| Compound | Case | Theory | Remark | log10 γ (γ = reaction probability per collision) at 250 °C |
|---|---|---|---|---|
| bare TiN(100) | reaction [C6H13S]* + Mo(CO)6 → [C6H13S]Mo(CO)5* + CO at a full inhibitor layer of hexanethiol (bound by HexSH → C6H13S* + ½ H2; 5.6 per nm²), 1.78 nm² cell, gas at 10 Pa | transition-state theory on r2SCAN+rVV10 | not checked against measurements; from a constrained structure, not a true saddle; with estimated vibrations | -59.7 |